How well do first-principles methods describe cubic perovskite TlNiF3 (Pm-3m)?

Lattice constant a
- measured: 4.1 Å (cubic perovskite, after heat treatment under high pressure)
- measured: 4.11 Å (cubic perovskite, metastable high-pressure phase)
- calculated, HSE06: 4.117 Å
- calculated, PBE: 4.14 Å